DFT results

formula, symmetry, method, remark, result
tetragonal RuNi2Ga3, No. 123, DFT-PBEsol, -, density of states N(E) averaged over approximately E_F ± 0.2 eV 0.394 states/eV per atom; modulus of rigidity (Hill average) 76.56 GPa; Young's modulus E in the Hill approximation 202.4 GPa; c11 254.4 GPa; c12 163.0 GPa; c13 142.9 GPa
cubic TiPdNiSn, No. 216, WC, doubtful: it includes the strain energy of another functional's geometry, formation energy -0.50 eV atom⁻¹